First-principles data

Crystal, Symmetry, Functional, Result
C4H16In2N2S7Sb2, No. 15, r2SCAN+rVV10, mh* (DOS) 6.8 mₑ; Nv at 300 K 4.4e+20 cm⁻³; energy spacing of the two uppermost valence bands 0.00 eV
Rb3Cu2NiCl9, No. 164, r2SCAN+U, Cu local moment -0.45 μ_B; Ni local moment 1.58 μ_B